Simulation summary

Within PBEsol, Sb replacing Co (Sb_Co) in B20 CoSi (P2₁3, No. 198) (1 in 16) is found to have a substitution energy of 6.66 eV.

Zn substituting for Cu in Rb2CuTaSe4 (P-1) (1 in 4) was studied in r2SCAN+rVV10 (remark: doubtful: it includes the strain energy of another functional's geometry), where its substitution energy equals 0.96 eV.

Eu replacing Sr (Eu_Sr) in hexagonal intermetallic SrPtCu₄ (P6̄m2, No. 187) (1 in 6) was studied in PET-OMat-S (machine-learned potential), where its substitution energy equals -0.42 eV.

P replacing O (P_O) (site 1 of 4) in orthorhombic CsB₂TaO₆ (Pmn2₁, No. 31) (1 in 24) was studied in r2SCAN+D3(BJ)-ATM, where its substitution energy equals 6.69 eV.

Within r2SCAN, F replacing B (F_B) in AlB2-type TiB₂ (P6/mmm, No. 191) (1 in 16) is found to have a substitution energy of 3.54 eV.

Within PBEsol, Sr replacing Ba (Sr_Ba) in Ruddlesden-Popper SnBa₂O₄ (I4/mmm, No. 139) (1 in 10) is found to have a substitution energy of 0.06 eV.

Lu substituting for Hf in Ba2HfSe4 (P21/m) (1 in 4) was studied in SOGGA11 (remark: doubtful: it includes the strain energy of another functional's geometry), where its substitution energy equals 1.33 eV.

Ag substituting for Ti in TiNb3C2As2 (P3m1) (1 in 4) was studied in PBEsol, where its substitution energy equals 5.16 eV.

O substituting for N in W2NCl8 (P-1) (1 in 4) was studied in r2SCAN (remark: doubtful: it includes the strain energy of another functional's geometry), where its substitution energy equals -1.98 eV.

Al replacing Hg (Al_Hg) in cubic cadmium mercury sulfide Cd₃HgS₄ (P4̄3m, No. 215) (1 in 4) was studied in PBEsol (remark: doubtful), where its substitution energy equals -1.39 eV.

Within TM, Pt substituting for Pd (next to 8 Pd and 4 Ta) in TaPd6Te (P4/mmm) (1 in 24) (remark: doubtful: it includes the strain energy of another functional's geometry) is found to have a substitution energy of -0.28 eV.

Within rVV10, O replacing S (O_S) (site 3 of 3) in trigonal Pt₅S₃Se₅Te₂ (P3m1, No. 156) (1 in 9) is found to have a substitution energy of 0.56 eV.

Al replacing Si (Al_Si) in orthorhombic Hf₄SiN₂ (Cmcm, No. 63) (1 in 4) was studied in r2SCAN+SOC (remark: doubtful: it includes the strain energy of another functional's geometry), where its substitution energy equals 1.04 eV.

Within r2SCAN, Mo replacing Ta (Mo_Ta) in rhombohedral tantalum manganese germanide Ta₂Mn₃Ge (R3̄m, No. 166) (1 in 8) is found to have a substitution energy of 0.63 eV.

Mg replacing Zn (Mg_Zn) in monoclinic intermetallic Au₃Ag₂Zn₂ (C2/m, No. 12) (1 in 8) was studied in r2SCAN, where its substitution energy equals -0.77 eV.

Ga substituting for Ge in ZrPtGe (P63mc) (1 in 12) was studied in HSE06, where its substitution energy equals -0.22 eV.

Sn replacing Pd (Sn_Pd) (site 1 of 2) in D022 Pd₃Nb (I4/mmm, No. 139) (1 in 27) was studied in PBEsol, where its substitution energy equals 0.11 eV.

P substituting for Se (next to 3 Cu and 3 Hf) in Cu2HfSe3 (P-1) (1 in 12) was studied in HSE06 (remark: doubtful: it includes the strain energy of another functional's geometry), where its substitution energy equals 1.55 eV.

Sb replacing Nb (Sb_Nb) in monoclinic Nb₂Ta₆CN₃ (P2/m, No. 10) (1 in 4) was studied in rev-vdW-DF2 (remark: doubtful: it includes the strain energy of another functional's geometry), where its substitution energy equals 4.09 eV.

In replacing Ge (In_Ge) (site 2 of 2) in monoclinic Ge₂Si₃C₃ (Pm, No. 6) (1 in 8) was studied in HSE06, where its substitution energy equals -0.26 eV.

W replacing Sc (W_Sc) in hexagonal scandium sulfide ScS (P6₃/mmc, No. 194) (1 in 16) was studied in PBEsol, where its substitution energy equals 4.87 eV.

Mn replacing Cu (Mn_Cu) in cubic rhodium copper silicide Rh₂CuSi (Fm3̄m, No. 225) (1 in 8) was studied in r2SCAN, where its substitution energy equals -0.76 eV.

Within LDA, As replacing Si (As_Si) (5-fold site) in orthorhombic magnesium silicide Mg₅Si₃ (Fmmm, No. 69) (1 in 12) is found to have a substitution energy of -0.82 eV.

Within PBEsol, Te replacing I (Te_I) in cubic Rb₃OI (Pm3̄m, No. 221) (1 in 7) is found to have a substitution energy of 1.00 eV.

Within PBEsol, Re replacing Ti (Re_Ti) in LiNbO3-type TiZnO₃ (1 in 8) is found to have a substitution energy of 5.98 eV.

Na replacing Ba (Na_Ba) in 2H-NiBaO₃ (1 in 6) was studied in PBEsol, where its substitution energy equals 4.62 eV.

Within rVV10, P substituting for S (site 2 of 2) in In7GaSe6S2 (Pm) (1 in 4) is found to have a substitution energy of 1.80 eV.

Within HSE06, Ag substituting for Zn in RuRhZnSn (F-43m) (1 in 8) is found to have a substitution energy of 1.68 eV.

Within PBEsol, Li replacing Ge (Li_Ge) in cubic iron germanide Fe₁₃Ge₃ (Pm3̄m, No. 221) (1 in 6) is found to have a substitution energy of 1.75 eV.

Within r2SCAN+rVV10, C replacing O (C_O) (site 1 of 3) in Ruddlesden-Popper Fe₂Sr₃O₇ (1 in 28) (remark: doubtful: it includes the strain energy of another functional's geometry) is found to have a substitution energy of 6.50 eV.

Within HSE06, Zr replacing Hf (Zr_Hf) (next to 6 N) in tetragonal Nb₂Hf₂CN₃ (P4/mmm, No. 123) (1 in 8) is found to have a substitution energy of -0.17 eV.

Within r2SCAN, I replacing Te (I_Te) in tetragonal copper gallium telluride CuGa₂Te₄ (P4̄2m, No. 111) (1 in 16) is found to have a substitution energy of -0.43 eV.